| compound | symmetry | case | functional | isotropic part of the nitrogen-14 hyperfine tensor [MHz] | nitrogen-14 anisotropic hyperfine parameter (A∥ − a)/2 [MHz] | ¹⁴N nuclear quadrupole coupling constant [MHz] | ∫(ρ↑ − ρ↓) dV over the atom's Voronoi cell [electrons] |
|---|---|---|---|---|---|---|---|
| h-BN | P63/mmc, #194 | B–Al defect pair (B(N)–Al(B)), at the measured lattice, charge +1, spin 1/2, about Cs symmetry, nucleus: N with 3 B at 1.45 to 1.47 Å, 2.41 Å from the atom with the most spin, mean of 2 alike | PBEsol on HSE06 geometries | 1.43 | 1.69 | -0.25 | 0.029 |